Computed values

formula & case & theory & isotropic component of the boron-11 hyperfine interaction [MHz] & axial part b of the boron-11 hyperfine tensor (where A∥ = a + 2b) [MHz] & Voronoi atomic spin population ρ [electrons] \\
\hline
cubic boron nitride & Cu replacing B, charge +1, spin 3/2, about Td symmetry, nucleus: B with 4 N at 1.54 to 1.57 Å, 2.61 Å from the atom with the most spin, mean of 12 alike & DD-PBE0 on HSE06 geometries & -3.87 & 0.93 & 0.000 \\